First-principles data

r2SCAN gives RaBaSe2 (space group R-3m) a mean atomic volume of 38.4 Å3/atom.

HSE06 gives Br3 Cs2 F1 H2 (space group Fmm2) (on the lattice of Cs2H2FCl3) a calculated smallest direct gap of 5.291 eV.